Relaxed structures from a DFT study of an O vacancy near the interface of SiO2 on Si0.5Ge0.5(001) strained to Si

They can include metastable forms and reference structures, such as a clean host or a free molecule. Learned potentials proposed many of the starting structures, and made any amorphous part.

A periodic cell (Ge44H6O68Si89), relaxed in r2SCAN:
207
Lattice="10.8886 0 0 0 10.8886 0 0.5626 0.159 30.5215" pbc="T T T"
O 2.857 8.142 0.141
O 8.376 2.647 0.257
Si 4.37 4.14 0.633
Si 1.689 7.066 0.599
Si 3.922 9.309 0.632
Si 1.295 1.226 0.71
Si 9.127 9.087 0.722
Si 7.269 1.535 0.773
Si 9.446 3.76 0.847
Si 7.487 7.329 0.752
Si 2.781 5.376 1.885
Ge 5.607 8.204 1.944
Ge 5.691 2.779 2.046
Si 8.294 5.471 1.992
Ge 0.117 8.208 1.958
Si 2.778 10.848 2.009
Si 8.262 10.794 2.108
Ge 0.091 2.607 2.193
Ge 4.189 6.737 3.316
Ge 4.193 1.359 3.359
Si 1.515 4.058 3.408
Ge 9.691 6.765 3.427
Si 1.464 9.519 3.438
Si 6.996 4.132 3.473
Si 6.865 9.526 3.483
Ge 9.602 1.226 3.563
Si 2.85 8.139 4.75
Si 2.864 2.732 4.796
Ge 5.526 5.393 4.843
Si 8.282 8.158 4.799
Si 8.294 2.723 4.853
Ge 0.143 5.365 4.856
Ge 0.118 10.768 4.943
Ge 5.507 10.863 4.87
Ge 1.526 1.347 6.229
Ge 1.541 6.779 6.223
Ge 6.939 6.79 6.222
Si 4.13 9.473 6.221
Ge 6.94 1.351 6.255
Si 4.165 4.035 6.258
Si 9.634 4.026 6.256
Si 9.585 9.441 6.289
Si 8.249 5.354 7.608
Ge 5.547 8.176 7.643
Si 2.811 10.81 7.63
Ge 5.55 2.706 7.676
Ge 11.02 2.702 7.668
Si 2.835 5.382 7.656
Ge 11.004 8.116 7.66
Si 8.258 10.816 7.662
Ge 4.164 1.272 9.048
Ge 9.584 6.704 9.02
Si 1.484 9.488 9.049
Ge 9.609 1.306 9.071
Si 1.51 4.038 9.068
Si 6.942 4.044 9.065
Ge 4.178 6.765 9.069
Si 6.919 9.496 9.082
Si 2.88 2.699 10.438
Ge 10.937 5.314 10.446
Si 8.254 8.095 10.417
Si 8.253 2.692 10.473
Ge 5.573 5.374 10.488
Si 2.828 8.17 10.454
Ge 5.523 10.801 10.521
Ge 10.994 10.794 10.482
Ge 1.56 1.312 11.828
Ge 1.437 6.755 11.766
Si 9.55 9.427 11.81
Ge 6.891 1.354 11.922
Si 4.193 4.028 11.879
Si 9.575 3.997 11.905
Ge 6.973 6.74 11.926
Si 4.16 9.439 11.943
Si 2.758 5.367 13.133
Ge 11.003 2.631 13.215
Ge 10.927 8.093 13.202
Si 8.172 10.698 13.205
Si 2.875 10.868 13.31
Ge 5.569 2.789 13.425
Si 8.29 5.348 13.371
Ge 5.543 8.064 13.364
Ge 9.654 1.082 14.481
Si 1.454 9.443 14.502
Si 1.477 4.032 14.553
Ge 4.066 6.617 14.661
Ge 4.196 1.359 14.824
Ge 9.626 6.748 14.755
Si 6.881 9.457 14.765
Si 7.076 4.019 14.912
Si 8.501 2.499 15.927
Si 2.776 8.186 15.886
Si 11.001 10.66 15.896
Si 3.033 3.067 16.03
Ge 11.119 5.375 16.073
Si 8.261 8.131 16.142
Ge 5.64 10.894 16.262
Si 4.15 5.066 16.512
O 1.142 0.829 16.611
Ge 6.347 4.859 17.129
Si 10.143 3.554 17.205
Si 1.825 6.636 17.324
Si 4.044 9.476 17.345
Si 9.507 9.645 17.386
Si 7.456 1.108 17.478
O 2.419 2.737 17.559
Si 0.948 2.028 17.689
O 3.142 5.712 17.667
Ge 7.144 7.019 17.963
O 8.501 10.824 17.955
H 3.132 10.34 18.152
H 9.63 3.936 18.533
O 1.273 7.192 18.743
O 10.119 8.891 18.708
O 7.148 2.014 18.818
Si 5.445 8.433 18.871
O 0.552 1.298 19.08
Si 6.749 3.571 19.129
Si 10.85 7.694 19.526
O 6.045 9.805 19.595
O 9.873 6.413 19.725
O 7.911 4.481 19.863
Si 8.288 6.081 19.896
O 4.827 7.526 20.092
O 5.517 3.481 20.184
Si 11.008 1.362 20.635
O 4.828 0.991 20.858
O 9.404 1.241 20.913
O 0.456 8.285 20.943
Si 5.711 10.535 21.011
O 0.622 2.787 21.174
Si 4.754 2.558 21.283
O 3.223 3.025 21.328
O 0.795 10.947 21.345
O 7.898 6.591 21.393
Si 4.622 7.846 21.67
O 7.101 10.964 21.695
O 1.674 5.115 21.847
O 4.902 9.434 21.903
Si 11.041 9.558 21.889
O 9.425 9.726 21.942
Si 8.659 0.266 21.988
Si 1.82 3.487 21.992
O 3.112 7.434 22.055
O 5.622 6.964 22.58
O 5.436 2.741 22.745
Si 2.39 6.202 22.808
Si 7.099 6.343 22.779
O 7.055 4.765 23.148
O 0.745 9.284 23.355
O 8.82 0.858 23.479
O 1.63 2.951 23.499
O 3.525 5.344 23.582
Si 6.256 3.554 23.876
O 1.378 6.791 23.912
O 7.78 7.137 24.007
H 2.047 3.376 24.255
Si 0.727 8.148 24.496
O 7.213 2.527 24.675
Si 8.117 1.202 24.884
O 10.127 7.781 24.937
O 5.293 4.192 25.017
Si 3.968 5.1 25.105
Si 8.665 7.299 25.344
O 7.218 10.823 25.395
O 2.747 4.251 25.769
O 4.194 6.514 25.841
O 1.521 8.704 25.767
O 9.308 1.517 25.932
O 8.729 5.858 26.099
O 5.514 8.817 26.179
O 8.058 8.451 26.312
Si 6.923 9.6 26.431
H 2.957 10.65 26.518
O 0.782 2.683 26.6
Si 4.642 7.648 26.91
Si 2.255 9.453 26.991
Si 10.178 2.23 27.083
Si 2.042 3.581 27.063
O 9.413 3.609 27.494
Si 8.999 5.18 27.545
O 3.344 8.37 27.561
O 3.138 2.647 27.793
O 5.296 4.197 27.903
O 6.896 10.234 27.922
O 5.521 6.868 28.035
O 1.617 4.772 28.057
O 1.159 9.907 28.101
O 10.37 1.127 28.267
O 5.38 1.49 28.262
O 10.196 6.035 28.255
O 7.64 5.289 28.405
Si 4.57 2.865 28.501
Si 6.055 5.455 28.621
Si 6.141 0.266 29.009
Si 11.031 10.745 29.047
Si 0.608 5.512 29.073
O 9.915 9.732 29.664
O 1.441 6.697 29.786
H 7.738 7.263 29.846
O 5.083 10.235 29.829
O 7.236 0.93 29.984
O 4.398 3.167 30.085
O 10.953 4.436 30.142
H 2.46 2.279 30.245
O 5.744 5.393 30.218
O 0.908 0.365 30.372

A periodic cell (Ge44H6O68Si89, charge +2), relaxed in r2SCAN:
207
Lattice="10.8886 0 0 0 10.8886 0 0.5626 0.159 30.5215" pbc="T T T"
O 2.885 8.094 0.146
O 8.398 2.607 0.262
Si 1.712 7.028 0.611
Si 3.948 9.263 0.635
Si 1.322 1.156 0.696
Si 4.381 4.113 0.656
Si 9.138 9.042 0.749
Si 7.288 1.497 0.77
Si 7.513 7.28 0.765
Si 9.479 3.709 0.851
Si 2.803 5.344 1.907
Ge 5.636 8.162 1.945
Ge 5.72 2.747 2.046
Si 8.335 5.427 1.993
Ge 0.146 8.177 1.965
Si 2.815 10.806 2.009
Si 8.281 10.759 2.118
Ge 0.129 2.551 2.183
Ge 4.23 6.699 3.323
Ge 4.232 1.318 3.354
Si 1.547 4.005 3.408
Ge 9.733 6.722 3.425
Si 1.506 9.479 3.439
Si 7.04 4.089 3.469
Si 6.896 9.48 3.488
Ge 9.64 1.184 3.56
Si 2.897 8.104 4.749
Si 2.908 2.688 4.792
Si 8.341 2.688 4.848
Ge 5.582 5.356 4.839
Si 8.328 8.115 4.793
Ge 0.185 5.323 4.851
Ge 0.164 10.731 4.937
Ge 5.546 10.825 4.867
Ge 1.575 1.302 6.228
Ge 6.989 1.312 6.24
Si 4.221 3.996 6.24
Ge 1.593 6.735 6.211
Ge 7.004 6.743 6.226
Si 4.179 9.435 6.22
Si 9.683 3.989 6.251
Si 9.637 9.399 6.274
Si 2.898 5.341 7.635
Si 8.326 5.32 7.62
Ge 0.178 8.084 7.642
Ge 5.607 8.135 7.629
Si 2.864 10.769 7.63
Si 8.315 10.781 7.637
Ge 0.183 2.668 7.656
Ge 5.609 2.675 7.658
Ge 4.224 1.243 9.028
Ge 9.665 1.265 9.049
Si 1.581 3.995 9.041
Ge 4.236 6.726 9.05
Ge 9.683 6.674 9.029
Si 1.541 9.441 9.048
Si 7.006 4.002 9.051
Si 6.989 9.457 9.051
Si 2.928 2.656 10.421
Ge 11.073 5.292 10.448
Si 2.891 8.119 10.448
Si 8.341 8.081 10.391
Si 8.317 2.647 10.453
Ge 5.639 5.34 10.46
Ge 5.593 10.763 10.476
Ge 11.057 10.767 10.465
Ge 1.619 1.27 11.832
Si 4.262 3.981 11.836
Si 9.678 3.965 11.835
Ge 1.579 6.699 11.842
Si 9.638 9.401 11.801
Ge 6.957 1.285 11.892
Ge 7.044 6.726 11.867
Si 4.216 9.427 11.896
Ge 11.076 2.626 13.197
Si 2.949 5.302 13.229
Ge 11.023 8.073 13.196
Si 8.252 10.667 13.195
Si 8.392 5.324 13.251
Ge 5.636 8.094 13.288
Si 2.934 10.807 13.305
Ge 5.576 2.7 13.353
Ge 9.695 1.108 14.458
Si 1.564 9.373 14.546
Si 1.562 4.001 14.572
Si 7.085 4.008 14.682
Ge 4.308 6.628 14.745
Ge 9.682 6.718 14.689
Ge 4.235 1.295 14.834
Si 6.944 9.432 14.751
Si 11.03 10.618 15.845
Si 8.459 2.545 15.866
Ge 0.319 5.413 16.019
Si 2.902 8.115 15.989
Si 2.937 2.87 16.114
Si 8.305 8.056 16.102
Ge 6.108 5.48 16.342
Ge 5.696 10.857 16.264
O 1.067 0.764 16.725
Si 4.069 4.705 16.882
Si 10.108 3.638 17.06
Si 9.532 9.584 17.275
Si 7.521 1.086 17.419
Si 1.854 6.602 17.416
Si 4.142 9.458 17.417
Si 0.76 2.033 17.677
O 2.28 2.651 17.662
O 3.111 5.599 17.848
O 8.55 10.778 17.847
Ge 7.199 6.968 17.989
H 3.23 10.332 18.215
H 9.618 4.086 18.369
O 10.103 8.841 18.615
O 7.367 1.945 18.824
O 1.274 7.188 18.819
Si 5.533 8.438 18.971
O 11.005 1.408 19.054
Si 10.826 7.737 19.534
O 6.035 9.84 19.735
O 9.87 6.453 19.825
Si 8.359 5.873 19.941
O 8.342 4.212 20.038
Si 7.646 2.773 20.149
O 4.937 7.501 20.174
Si 10.813 1.637 20.618
O 6.226 2.938 20.877
O 11.232 8.509 20.9
O 9.005 1.725 20.971
O 0.709 2.954 21.024
O 4.583 0.884 21.092
O 3.45 3.22 21.215
Si 5.594 10.507 21.15
O 0.42 0.339 21.418
O 7.782 6.352 21.373
Si 4.818 2.421 21.584
O 6.914 0.307 21.794
O 1.725 5.176 21.801
Si 4.676 7.767 21.756
O 9.195 9.951 21.782
Si 1.976 3.57 21.874
Si 10.817 9.729 21.864
Si 8.456 0.451 22.093
O 3.132 7.454 22.056
O 4.985 9.335 22.071
O 5.609 6.827 22.67
Si 7.073 6.163 22.827
Si 2.352 6.269 22.822
O 5.153 2.609 23.154
O 6.972 4.583 23.201
O 1.795 2.877 23.311
O 0.456 9.431 23.336
O 8.745 1.004 23.55
O 3.417 5.399 23.666
O 1.248 6.936 23.772
O 7.87 6.976 23.961
H 2.157 3.24 24.129
Si 6.134 3.506 24.101
Si 0.635 8.266 24.461
O 7.102 2.5 24.906
Si 8.047 1.194 25.026
O 10.091 7.855 25.022
O 5.254 4.34 25.156
Si 3.852 5.137 25.194
Si 8.657 7.236 25.358
O 7.2 10.739 25.377
O 1.559 8.835 25.629
O 2.675 4.169 25.755
O 3.993 6.548 25.933
O 9.262 1.463 26.037
O 8.792 5.804 26.102
O 5.412 8.812 26.214
O 7.926 8.34 26.285
Si 6.852 9.54 26.444
H 2.925 10.732 26.562
O 0.73 2.63 26.655
Si 4.523 7.67 26.977
Si 2.195 9.524 26.957
Si 1.997 3.536 27.09
Si 10.132 2.211 27.182
O 9.363 3.592 27.555
Si 8.977 5.17 27.586
O 3.232 8.429 27.591
O 3.109 2.627 27.822
O 5.249 4.187 27.932
O 6.883 10.219 27.907
O 1.582 4.771 28.028
O 1.024 9.921 28.001
O 5.41 6.868 28.077
O 5.364 1.474 28.28
O 10.16 6.015 28.322
O 10.311 1.141 28.385
O 7.577 5.334 28.359
Si 4.545 2.844 28.533
Si 5.998 5.46 28.635
Si 6.137 0.245 29.015
Si 0.602 5.486 29.093
Si 10.993 10.715 29.071
O 9.896 9.69 29.69
O 1.455 6.657 29.805
O 5.096 10.194 29.829
H 7.771 7.22 29.856
O 7.246 0.9 29.979
O 4.388 3.141 30.117
O 10.988 4.376 30.144
H 2.464 2.204 30.217
O 5.741 5.374 30.238
O 0.956 0.263 30.368

A periodic cell (Ge44H6O68Si89, charge +1, net moment 1 μB), relaxed in r2SCAN:
207
Lattice="10.8886 0 0 0 10.8886 0 0.5626 0.159 30.5215" pbc="T T T"
O 2.891 8.1 0.142
O 8.404 2.613 0.26
Si 1.718 7.034 0.612
Si 3.954 9.269 0.636
Si 1.33 1.165 0.696
Si 4.391 4.118 0.653
Si 7.294 1.502 0.77
Si 7.523 7.29 0.77
Si 9.15 9.051 0.754
Si 9.482 3.717 0.853
Si 2.813 5.35 1.906
Ge 5.644 8.172 1.948
Ge 5.729 2.754 2.047
Si 8.343 5.435 1.998
Ge 0.157 8.184 1.97
Si 2.822 10.814 2.01
Si 8.29 10.768 2.12
Ge 0.135 2.56 2.183
Ge 4.238 6.709 3.325
Ge 4.239 1.327 3.36
Si 1.557 4.013 3.411
Ge 9.743 6.73 3.433
Si 1.516 9.489 3.445
Si 7.047 4.098 3.473
Si 6.905 9.49 3.493
Ge 9.647 1.195 3.564
Si 2.919 2.699 4.801
Ge 5.593 5.371 4.843
Si 2.908 8.114 4.756
Si 8.338 8.127 4.801
Si 8.35 2.699 4.854
Ge 0.199 5.333 4.859
Ge 0.174 10.745 4.941
Ge 5.558 10.837 4.874
Ge 1.585 1.312 6.237
Si 4.234 4.013 6.246
Ge 1.606 6.747 6.222
Ge 7.016 6.753 6.235
Si 4.192 9.445 6.228
Ge 7 1.326 6.251
Si 9.696 3.998 6.259
Si 9.649 9.412 6.28
Si 8.343 5.333 7.631
Si 2.91 5.353 7.649
Ge 5.619 8.145 7.639
Si 2.88 10.783 7.639
Si 8.329 10.795 7.646
Ge 0.195 2.679 7.668
Ge 5.628 2.701 7.666
Ge 0.191 8.101 7.651
Ge 4.235 1.275 9.026
Ge 9.702 6.687 9.039
Ge 9.678 1.276 9.066
Si 1.59 4.008 9.057
Si 7.031 4.018 9.072
Ge 4.252 6.736 9.064
Si 1.557 9.454 9.061
Si 7.001 9.471 9.058
Si 2.939 2.672 10.439
Si 8.355 8.091 10.397
Si 8.345 2.664 10.482
Ge 0.199 5.31 10.468
Ge 5.657 5.351 10.478
Si 2.906 8.131 10.462
Ge 5.607 10.802 10.462
Ge 11.077 10.784 10.481
Si 9.658 9.406 11.807
Ge 1.63 1.288 11.859
Ge 6.963 1.303 11.903
Si 4.274 3.994 11.858
Si 9.707 3.983 11.875
Ge 1.609 6.698 11.866
Ge 7.06 6.747 11.88
Si 4.232 9.477 11.875
Ge 11.037 8.069 13.203
Ge 5.639 8.152 13.248
Si 8.278 10.689 13.19
Ge 0.251 2.674 13.253
Si 3 5.332 13.273
Si 8.385 5.326 13.278
Si 2.945 10.817 13.324
Ge 5.58 2.703 13.373
Ge 9.705 1.147 14.453
Si 1.573 9.365 14.558
Si 1.668 4.012 14.658
Si 7.043 4.046 14.719
Ge 4.364 6.724 14.707
Ge 9.705 6.71 14.702
Si 6.969 9.442 14.726
Ge 4.214 1.317 14.87
Si 10.999 10.601 15.819
Si 8.431 2.562 15.858
Ge 0.351 5.409 16.042
Si 2.909 8.096 16.004
Si 8.284 8.028 16.087
Ge 5.699 10.846 16.234
Si 3.022 2.897 16.269
Ge 5.889 5.511 16.252
O 1.022 0.708 16.752
Si 10.093 3.636 17.043
Si 9.504 9.562 17.243
Si 7.507 1.075 17.395
Si 4.149 9.463 17.41
Si 4.232 4.441 17.465
Si 1.91 6.55 17.452
Si 0.698 1.994 17.667
O 2.21 2.588 17.732
O 8.538 10.768 17.82
Ge 7.13 6.904 17.906
O 3.11 5.559 17.967
H 3.259 10.356 18.212
H 9.623 4.078 18.361
O 10.1 8.851 18.592
O 7.344 1.912 18.818
O 1.267 7.191 18.812
Si 5.55 8.426 18.941
O 10.907 1.395 19.043
Si 10.803 7.725 19.498
O 6.053 9.819 19.741
O 9.832 6.447 19.773
Si 8.315 5.867 19.877
O 8.313 4.2 20.017
Si 7.612 2.768 20.122
O 4.94 7.491 20.15
Si 10.764 1.618 20.605
O 6.203 2.923 20.871
O 11.185 8.48 20.888
O 8.971 1.71 20.976
O 0.676 2.925 21.019
O 4.567 0.864 21.081
Si 5.581 10.487 21.14
O 3.42 3.193 21.213
O 7.762 6.34 21.333
O 11.276 0.319 21.398
Si 4.796 2.402 21.567
Si 4.664 7.75 21.724
O 6.881 0.288 21.829
O 1.697 5.15 21.795
Si 10.785 9.709 21.84
O 9.162 9.936 21.785
Si 1.944 3.542 21.861
O 3.119 7.424 22.022
Si 8.43 0.441 22.09
O 4.953 9.318 22.057
O 5.596 6.817 22.652
Si 2.337 6.249 22.798
Si 7.062 6.152 22.785
O 5.13 2.601 23.141
O 6.959 4.573 23.175
O 1.761 2.862 23.308
O 0.444 9.42 23.311
O 8.741 0.992 23.547
O 3.402 5.387 23.651
O 1.243 6.926 23.757
O 7.861 6.956 23.933
H 2.152 3.225 24.111
Si 6.12 3.5 24.074
Si 0.623 8.258 24.434
O 7.091 2.498 24.887
Si 8.042 1.197 25.015
O 10.078 7.848 24.998
O 5.248 4.335 25.138
Si 3.849 5.135 25.175
Si 8.644 7.226 25.326
O 7.196 10.745 25.382
O 1.539 8.828 25.612
O 2.676 4.175 25.757
O 3.998 6.548 25.911
O 9.254 1.478 26.029
O 8.79 5.803 26.087
O 5.403 8.82 26.215
O 7.912 8.331 26.257
Si 6.85 9.538 26.438
H 2.917 10.72 26.538
O 0.731 2.635 26.658
Si 2.182 9.516 26.936
Si 4.516 7.668 26.963
Si 2.002 3.54 27.09
Si 10.129 2.217 27.175
O 9.363 3.599 27.551
Si 8.98 5.179 27.573
O 3.217 8.419 27.571
O 3.117 2.631 27.819
O 5.264 4.184 27.923
O 6.891 10.21 27.907
O 1.59 4.774 28.032
O 1.018 9.924 27.985
O 5.401 6.866 28.065
O 5.373 1.471 28.273
O 7.582 5.352 28.348
O 10.17 6.021 28.305
O 10.305 1.142 28.374
Si 4.556 2.843 28.527
Si 6.002 5.463 28.626
Si 6.146 0.244 29.012
Si 0.605 5.493 29.09
Si 10.997 10.722 29.063
O 9.907 9.698 29.693
O 1.456 6.664 29.804
O 5.102 10.197 29.826
H 7.783 7.231 29.86
O 7.254 0.904 29.974
O 4.406 3.143 30.11
O 10.982 4.385 30.137
H 2.479 2.221 30.227
O 5.747 5.378 30.228
O 0.975 0.28 30.345

A periodic cell (Ge44H6O68Si89, charge +1, net moment 1 μB), relaxed in r2SCAN:
207
Lattice="10.8886 0 0 0 10.8886 0 0.5626 0.159 30.5215" pbc="T T T"
O 2.852 8.146 0.144
O 8.375 2.649 0.259
Si 4.367 4.143 0.616
Si 1.686 7.066 0.586
Si 3.922 9.312 0.619
Si 1.29 1.219 0.691
Si 7.482 7.326 0.74
Si 9.121 9.087 0.706
Si 7.269 1.533 0.759
Si 9.45 3.761 0.835
Si 2.783 5.379 1.882
Ge 5.605 8.203 1.936
Ge 5.685 2.778 2.035
Si 8.292 5.472 1.986
Ge 0.11 8.209 1.95
Si 2.778 10.851 2.002
Si 8.265 10.794 2.105
Ge 0.097 2.606 2.183
Ge 4.193 1.361 3.349
Ge 4.188 6.74 3.306
Si 1.516 4.059 3.396
Ge 9.691 6.766 3.418
Si 1.463 9.519 3.422
Ge 9.606 1.23 3.549
Si 6.993 4.129 3.457
Si 6.865 9.525 3.472
Si 2.863 2.731 4.796
Ge 5.527 5.396 4.838
Si 2.848 8.141 4.751
Si 8.281 8.157 4.8
Si 8.291 2.723 4.853
Ge 0.143 5.365 4.851
Ge 0.119 10.768 4.939
Ge 5.508 10.864 4.864
Ge 1.525 1.343 6.223
Ge 6.939 1.347 6.248
Si 4.167 4.038 6.247
Si 9.636 4.027 6.247
Ge 1.54 6.776 6.217
Ge 6.939 6.787 6.217
Si 4.132 9.476 6.214
Si 9.586 9.443 6.281
Si 8.252 5.354 7.613
Ge 5.545 8.174 7.645
Si 2.815 10.811 7.636
Ge 5.55 2.707 7.677
Ge 11.017 2.7 7.67
Si 2.837 5.382 7.66
Ge 11.005 8.116 7.663
Si 8.259 10.817 7.667
Ge 4.167 1.275 9.047
Ge 9.584 6.707 9.02
Si 1.486 9.487 9.046
Ge 9.609 1.307 9.071
Si 1.511 4.036 9.063
Si 6.942 4.043 9.062
Ge 4.179 6.766 9.069
Si 6.918 9.494 9.078
Si 2.879 2.7 10.448
Si 8.251 8.093 10.427
Si 8.252 2.692 10.483
Ge 10.939 5.316 10.451
Ge 5.576 5.374 10.495
Si 2.827 8.169 10.465
Ge 5.526 10.802 10.527
Ge 10.996 10.794 10.488
Ge 1.56 1.31 11.832
Ge 1.439 6.753 11.77
Si 9.553 9.426 11.812
Ge 6.891 1.353 11.927
Si 4.197 4.026 11.882
Si 9.575 4 11.906
Ge 6.973 6.737 11.932
Si 4.164 9.44 11.946
Si 2.761 5.366 13.144
Ge 11.003 2.63 13.225
Ge 10.927 8.089 13.212
Si 8.174 10.696 13.214
Si 2.877 10.869 13.32
Ge 5.571 2.788 13.437
Si 8.292 5.347 13.385
Ge 5.543 8.063 13.378
Ge 9.652 1.084 14.486
Si 1.456 9.442 14.505
Si 1.477 4.033 14.559
Ge 4.066 6.618 14.67
Ge 4.197 1.357 14.832
Ge 9.628 6.747 14.766
Si 6.885 9.456 14.774
Si 7.076 4.02 14.923
Si 8.503 2.5 15.94
Si 2.774 8.188 15.896
Si 11.002 10.662 15.903
Si 3.034 3.068 16.04
Ge 11.122 5.373 16.086
Si 8.263 8.129 16.154
Ge 5.641 10.892 16.273
Si 4.154 5.066 16.522
O 1.145 0.839 16.6
Ge 6.351 4.858 17.144
Si 10.146 3.552 17.218
Si 1.828 6.637 17.338
Si 4.044 9.478 17.353
Si 9.511 9.645 17.399
Si 7.457 1.107 17.491
O 2.421 2.737 17.564
Si 0.951 2.023 17.697
O 3.146 5.713 17.672
Ge 7.148 7.019 17.975
O 8.502 10.822 17.958
H 3.13 10.347 18.151
H 9.634 3.938 18.545
O 10.125 8.889 18.713
O 7.15 2.014 18.826
O 1.277 7.194 18.752
Si 5.447 8.435 18.881
O 0.551 1.278 19.075
Si 6.752 3.569 19.145
Si 10.855 7.694 19.54
O 6.043 9.812 19.593
O 9.877 6.412 19.728
O 7.918 4.479 19.865
Si 8.294 6.08 19.907
O 4.83 7.526 20.095
O 5.518 3.483 20.191
Si 11.011 1.36 20.635
O 4.828 0.993 20.858
O 9.407 1.241 20.909
O 0.459 8.288 20.953
Si 5.711 10.539 21.015
O 0.626 2.792 21.148
Si 4.751 2.559 21.291
O 3.222 3.029 21.33
O 7.898 6.593 21.397
O 0.8 10.951 21.352
Si 4.622 7.847 21.675
O 7.104 10.966 21.691
O 1.672 5.121 21.835
O 4.904 9.435 21.903
Si 11.045 9.563 21.9
O 9.428 9.73 21.948
Si 8.661 0.27 21.989
Si 1.815 3.493 21.982
O 3.11 7.438 22.053
O 5.62 6.962 22.582
O 5.436 2.739 22.75
Si 2.387 6.204 22.802
Si 7.097 6.343 22.784
O 7.056 4.764 23.149
O 0.747 9.288 23.366
O 8.82 0.87 23.476
O 1.606 2.958 23.487
O 3.522 5.344 23.574
Si 6.256 3.555 23.88
O 1.375 6.789 23.908
O 7.779 7.14 24.008
H 2.033 3.374 24.242
Si 0.728 8.144 24.499
O 7.211 2.53 24.683
Si 8.114 1.204 24.882
O 10.129 7.778 24.942
O 5.293 4.198 25.018
Si 3.964 5.102 25.098
Si 8.665 7.298 25.343
O 7.218 10.82 25.387
O 2.744 4.249 25.76
O 4.185 6.514 25.84
O 1.522 8.692 25.775
O 9.303 1.51 25.937
O 8.726 5.855 26.097
O 5.513 8.815 26.17
O 8.058 8.448 26.314
Si 6.923 9.597 26.42
H 2.953 10.652 26.512
O 0.779 2.679 26.594
Si 4.641 7.649 26.902
Si 2.258 9.452 26.988
Si 10.176 2.229 27.079
Si 2.04 3.578 27.051
O 9.416 3.608 27.498
Si 8.996 5.177 27.54
O 3.351 8.375 27.565
O 3.134 2.645 27.787
O 5.293 4.198 27.901
O 6.894 10.232 27.914
O 1.617 4.768 28.05
O 5.522 6.87 28.03
O 1.165 9.906 28.106
O 10.374 1.131 28.271
O 5.38 1.495 28.264
O 10.191 6.035 28.256
O 7.64 5.286 28.407
Si 4.565 2.866 28.492
Si 6.055 5.458 28.61
Si 6.142 0.265 28.995
Si 11.03 10.742 29.038
Si 0.608 5.51 29.059
O 9.909 9.728 29.654
O 1.442 6.695 29.779
H 7.734 7.257 29.835
O 5.084 10.237 29.824
O 7.239 0.921 29.98
O 4.386 3.17 30.079
O 10.96 4.44 30.141
H 2.451 2.264 30.218
O 5.744 5.396 30.213
O 0.892 0.351 30.383
